Calculated properties

adsorbed SiBr2CH3 on Si-terminated NbSi2(10-12)
functional: r2SCAN+rVV10//rev-vdW-DF2
remark: the same calculation in rev-vdW-DF2 missed its lab check; some starts fell apart, so it may be short-lived
formation energy relative to CH4(g), SiH4(g), HBr(g) and H2(g): -2.39 eV

BF2/Mo(110)
functional: optB88-vdW//rev-vdW-DF2
remark: the same calculation in rev-vdW-DF2 missed its lab check
formation energy relative to HF(g), BH3(g) and H2(g): -3.45 eV

Si-terminated tetragonal MoSi2(112) with adsorbed cyclo[CH(SiI2)CHCHCHCH]
functional: rev-vdW-DF2
remark: this method missed its lab check; the surface itself rearranges
formation energy relative to HI(g), SiH4(g), CH4(g) and H2(g): 1.88 eV

SiCl3* on NiSi(010) (Ni/Si termination, cell with b < a < c)
functional: r2SCAN+rVV10//rev-vdW-DF2
remark: the same calculation in rev-vdW-DF2 missed its lab check
formation energy relative to HCl(g), SiH4(g) and H2(g): -3.73 eV

chlorine substituting for oxygen in amorphous indium gallium oxide with In:Ga = 1:2, O site with Ga–O = 1.83 Å and In–O = 2.06, 2.15 Å before defect formation, E_F = E_CBM, chemical potentials from ½Cl2 and ½O2
functional: DD-PBE0
remark: a learned potential made the glass; not checked against measurements; one site in one model
defect formation energy E^f[X^q] for q = +1: 2.72 eV
defect formation energy E^f[X^q] for q = -1: 2.56 eV

CH3CHOH(ads) on Cl-precovered Rh(111) with an Cl areal density of 6.0 × 10^14 cm⁻², supercell area of 1.01 nm²
functional: r2SCAN+rVV10//rev-vdW-DF2
remark: the same calculation in rev-vdW-DF2 missed its lab check on clean surfaces; the slab's lower magnetic state isn't used
formation energy relative to CH4(g), H2O(g) and H2(g): 1.46 eV
adsorption energy difference from the bare surface (positive if weaker): 0.16 eV

CH3NC(CH3)(O)NCH3/Ir(111)
functional: optB88-vdW//rev-vdW-DF2
remark: the same calculation in rev-vdW-DF2 missed its lab check
formation energy relative to CH4(g), NH3(g), H2O(g) and H2(g): 3.91 eV

an interstitial N2 molecule in amorphous InGaZnO4 (cooled at 3 K/ps), at a site beside a void where it rests at charge 0 as an N2 molecule, with N bonded to no metal, and N bonded to no metal, Fermi level at the conduction band minimum, against N2 gas
functional: HSE
remark: a learned potential made the glass; not checked against measurements; without dispersion; one site in one model
defect formation energy E^f[X^q] for q = 0: 1.42 eV

c-[CCCCHCHCH] adsorbed on RuAl(100) with Al termination
functional: r2SCAN+rVV10//rev-vdW-DF2
remark: the same calculation in rev-vdW-DF2 missed its lab check
reaction energy of formation from gaseous CH4 and gaseous H2: 8.57 eV

SiF2I adsorbed on Si-terminated IrSi(011) (axes b < a < c)
functional: r2SCAN+rVV10//rev-vdW-DF2
remark: the same calculation in rev-vdW-DF2 missed its lab check; some starts fell apart, so it may be short-lived
formation energy relative to HF(g), SiH4(g), HI(g) and H2(g): -5.23 eV

Sc(CH3C(CH2)CH3)I2 adsorbed on Al3Sc(111) terminated by both Al and Sc atoms
functional: r2SCAN+rVV10//rev-vdW-DF2
remark: the same calculation in rev-vdW-DF2 missed its lab check
formation energy relative to Sc(s), CH4(g), HI(g) and H2(g): -2.83 eV

CH3C(CH)O adsorbed on Ru(10-15)
functional: optB88-vdW//rev-vdW-DF2
remark: the same calculation in rev-vdW-DF2 missed its lab check
formation energy relative to CH4(g), H2O(g) and H2(g): 1.83 eV

CuH(ads) on Al-terminated CuAl2(001), θ phase
functional: optB88-vdW//rev-vdW-DF2
remark: the same calculation in rev-vdW-DF2 missed its lab check
E_form (ref. Cu(s), H2(g)): 0.05 eV

near-interface O vacancy in HfO2/Ge(001), 5.8 Å into the amorphous HfO2 from interface 2, the lower (001) face of Ge against HfO2, at a site bonded to 4 Hf, Fermi level at the VBM of Ge, against O2 molecules
functional: HISS
remark: one site in one model; includes a wider rearrangement of the stack; not converged with the cell's size; an unsure charge correction; a lower structure may be missing; not checked against measurements
E^f (q = +2): 0.18 eV

CH3O adsorbate on the silicon-terminated (112) face of tetragonal-phase WSi2
functional: r2SCAN+rVV10//rev-vdW-DF2
remark: the same calculation in rev-vdW-DF2 missed its lab check
formation energy relative to CH4(g), H2O(g) and H2(g): -0.41 eV

chlorine substituting for oxygen in amorphous indium zinc oxide with In:Zn = 1:1, where the host O had bonds of 1.93 Å to Zn and 2.11, 2.13 and 2.62 Å to In, Fermi level at the bottom of the conduction band, with respect to 1/2 Cl2 and 1/2 O2
functional: DD-PBE0
remark: a learned potential made the glass; not checked against measurements; one site in one model; includes a lasting rearrangement of the glass
defect formation energy E^f[X^q] for q = +1: 0.93 eV